DFT results

With optB88-vdW, we obtain for a neutral Mn-site vacancy (V_{Mn}) in tetragonal Rb₃MnH₅ (I4/mcm) (36-atom cell) (remark: not the ground state) a net spin moment of the cell of 13 μB and a largest spin moment on one atom of 4.159 μB.
With TASK, we obtain for Ga substituting for Pd (site 2 of 2) in Ba2CaPd3O6 (Fmmm) (1 in 6) a net spin moment of the cell of 1 μB and a largest spin moment on one atom of 0.650 μB.
Calculations on a Fe-on-Pt substitution (Fe_{Pt}) in tetragonal PtAuCuIn (I4̄m2) (1 in 8) with HSE06 (remark: doubtful) yield a net spin moment of the cell of 2.57 μB.
With HSE06, we obtain for a P-on-O substitution (P_{O}) (site 3 of 3) in trigonal Ba₅Nb₄O₁₅ (P3̄m1) (1 in 15) (remark: doubtful) a net spin moment of the cell of 0.500 μB and a largest spin moment on one atom of 0.192 μB.
With PBEsol, we obtain for neutral interstitial N (Nᵢ) in rhombohedral InGaZnO₄ (R3m) (28-atom cell) a net spin moment of the cell of 1.026 μB and a largest spin moment on one atom of 0.344 μB.
With r2SCAN, we obtain for Mn substituting for Rh (site 1 of 2) in IrRh3 (I4/mmm) (1 in 24) (remark: doubtful) a net spin moment of the cell of 3.748 μB.
Calculations on a P-on-O substitution (P_{O}) in zircon GdVO₄ (1 in 24) with r2SCAN yield a net spin moment of the cell of 43 μB and a largest spin moment on one atom of 6.937 μB.
With r2SCAN, we obtain for Pd substituting for Ta in M-YTaO4 (C2/c) (1 in 4) a net spin moment of the cell of 1 μB and a largest spin moment on one atom of 0.291 μB.
With r2SCAN, we obtain for a Li-on-Fe substitution (Li_{Fe}) in tetragonal AgFe₂GaTe₄ (I4̄2m) (1 in 8) (remark: doubtful: the moment doesn't fit the electron count, so bands are partly filled on this k-mesh) a net spin moment of the cell of 4.312 μB and a largest spin moment on one atom of 3.436 μB.
Calculations on Ru substituting for Tc in TcCl3 (R-3m) (1 in 6) with r2SCAN+D3(BJ) yield a net spin moment of the cell of 1 μB.
Calculations on a neutral Na interstitial in Na4UO5 (I4/m) (40-atom cell) with PBEsol+U yield a net spin moment of the cell of 1 μB and a largest spin moment on one atom of 0.227 μB.
With BLYP, we obtain for a neutral Al-site vacancy (V_{Al}) (site 2 of 4) in triclinic GaAl₂N₂P (P1) (24-atom cell) (remark: doubtful) a net spin moment of the cell of 0.498 μB and a largest spin moment on one atom of 0.245 μB.
Calculations on a neutral Ga-site vacancy (V_{Ga}) in a sheet of GaBNP (32-atom cell) with SCAN+rVV10 (remark: doubtful) yield a net spin moment of the cell of 1 μB.
Calculations on a neutral Cu-site vacancy (V_{Cu}) in monoclinic RbNaCuP (P2₁/m) (32-atom cell) with r2SCAN yield a net spin moment of the cell of 1 μB and a largest spin moment on one atom of 0.134 μB.
With r2SCAN, we obtain for neutral interstitial O (Oᵢ) in tetragonal CoPd₆Zn (P4/mmm) (32-atom cell) (remark: doubtful) a net spin moment of the cell of 13.94 μB.
Calculations on a neutral N-site vacancy (V_{N}) (3-fold site) in orthorhombic NaHCN₂ (Pbcm) (40-atom cell) with r2SCAN yield a net spin moment of the cell of 1 μB and a largest spin moment on one atom of 0.190 μB.